First-principles data

[HSE06] zinc-blende AlP (F-43m): calculated direct band gap = 4.216 eV [experiment: smallest direct gap = 3.62 eV]
[PBEsol] GeBi2Te4, 2D slab, +1% uniaxial strain in its plane, at right angles to a shortest lattice vector: calculated direct band gap = 0.517 eV
[AM05] TlLi2CuO2 (No. 107): calculated direct band gap = 0.944 eV
[PBE0@PBE] berlinite (AlPO4) (P3121), -1.6% biaxial strain in the (11-20) plane: calculated direct band gap = 8.675 eV